Computed values

(110) HfCuAu surface in No. 129
functional: r²SCAN
work function Φ: 4.41 eV

(001) FeCo₆Ge₃ surface in No. 11
functional: r²SCAN
work function Φ: 4.59 eV

(111̄) Na₈Ta₉N₁₈ surface in No. 12
functional: r²SCAN
work function Φ: 4.10 eV

La2InGe2 in P4/mbm, (100) surface
functional: r2SCAN+rVV10
work function Φ: 3.62 eV

(001) La₄Al₃O₁₀ surface in No. 139
functional: r²SCAN
work function Φ: 2.84 eV

(151) Sc₄TaC₄ surface in No. 12
functional: r²SCAN
work function Φ: 3.66 eV

(101̄) Nd₅NSe₄ surface in No. 12
functional: PBEsol
work function Φ: 2.69 eV

Mo3NiPt2 in P21/m, (001) surface, no spin
functional: r²SCAN
work function Φ: 5.12 eV